Crystal & Case & Method & Remark & Result \\
\hline
TiN (100), bare & reaction Ru(tmm)(CO)3 → Ru(tmm)(CO)2* + CO* (Ru(tmm)(CO)3 = tricarbonyl(trimethylenemethane)ruthenium) at a full inhibitor layer of 2,2,6,6-tetramethyl-3,5-heptanedione (enol) (bound by Hthd → C11H19O2* + ½ H2; 1.7 per nm²), 1.78 nm² cell, gas at 10 Pa & transition-state theory on optB88-vdW//r²SCAN+rVV10 & not checked against measurements; from a constrained structure, not a true saddle; with estimated vibrations & Arrhenius activation energy of the reaction from the adsorbed state at 250 °C 0.95 eV; lg(k/s⁻¹) for the reaction starting from the adsorbed state, 250 °C 2.2; common logarithm of the rate coefficient for the reverse process (per second) at 250 °C 7.1; log10 of the site-normalised forward rate (s⁻¹) at 250 °C, reverse step neglected -6.1 \\
wurtzite CoO(0001) with 5.7 bridging OH per nm² (a model of cobalt's native oxide) & reaction C6H11O* + H2 → C6H12O + H* at a full inhibitor layer of 3-hexyne (bound by hexyne + H* → C6H11*; 2.8 per nm²), 1.40 nm² cell, gas at 10 Pa & transition-state theory on r²SCAN+rVV10 & this method missed its lab check on layers' densities and losses & Arrhenius activation energy of the reaction from the adsorbed state at 250 °C 0.89 eV; log10(A / s⁻¹) for the reaction from the adsorbed state at 250 °C 8.5; lg(k/s⁻¹) for the reaction starting from the adsorbed state, 250 °C -0.1; Arrhenius activation energy of the gaseous product's desorption step, 250 °C 0.96 eV; log10(A_des / s⁻¹) for the gaseous product at 250 °C 19.6; 250 °C desorption rate constant of the gaseous product, as log10(k/s⁻¹) 10.4 \\
clean (110) facet of W & reaction Mo(NtBu)2(NMe2)2 → Mo(NtBu)2(NMe2)* + NMe2* (Mo(NtBu)2(NMe2)2 = bis(tert-butylimido)bis(dimethylamido)molybdenum) at a full inhibitor layer of butanethiol (bound by BuSH → C4H9S* + ½ H2; 6.1 per nm²), less one molecule per cell,, 1.48 nm² cell, gas at 10 Pa & transition-state theory on r²SCAN+rVV10 & not checked against measurements; a surface atom is drawn up, over an unknown barrier; from a constrained structure, not a true saddle; the reference layer relaxed to a lower form; with estimated vibrations & Arrhenius activation energy of the reaction from the adsorbed state at 250 °C 6.37 eV; log10(A / s⁻¹) for the reaction from the adsorbed state at 250 °C 9.3; lg(k/s⁻¹) for the reaction starting from the adsorbed state, 250 °C -52.1; log10 of the reaction probability at 250 °C -65.6 \\
(101) surface of α-cristobalite SiO2 with an areal chlorine density of 4.9 nm⁻² & reaction MoOCl4 → MoOCl4(Cl)* (in which the surface's Si-Cl bond parts, with what it took from the surface in brackets), 1.63 nm² cell, gas at 10 Pa & transition-state theory on HSE06-D3(BJ)//r²SCAN+rVV10 & r2SCAN+rVV10 missed its lab check on sticking probabilities & Arrhenius activation energy of the reaction from the adsorbed state at 250 °C 1.50 eV; lg(k/s⁻¹) for the reaction starting from the adsorbed state, 250 °C -3.0; common logarithm of the rate coefficient for the reverse process (per second) at 250 °C 2.5; log10 of the site-normalised forward rate (s⁻¹) at 250 °C, reverse step neglected -11.0 \\